Simulation summary

Crystal & Symmetry & Case & Method & Remark & Result \\
\hline
Ir5Mo & C2/m, No. 12 & (100) facet, 12.2 Å thick film & PBEsol & - & work function φ 5.0 eV \\
InGa2P3 & Pm & Te substituting for P (site 6 of 6), 1 in 12 & HSE06 & doubtful: it includes the strain energy of another functional's geometry & substitution energy E_sub 1.5 eV \\
C3HfTaV & P3m1, No. 156 & neutral hafnium vacancy, vs. pure elements, 24 atoms/cell & PBEsol & - & formation energy 6.8 eV \\
Ag9GaZn2 & P4/mmm, No. 123 & indium substituting for zinc, 1 out of 4 & HSE06 & - & density of states within about 0.4 eV of the Fermi energy 0.256 states/eV per atom \\